Compound, Space group, Theory, Volume [Å³ per atom]
chromium ruthenium oxide (CrRuO₄), "P2₁/c, No. 14", r2SCAN, 10.2
vanadium copper phosphide (VCu₃P₂), "P-4m2, No. 115", r²SCAN+rVV10, 13.8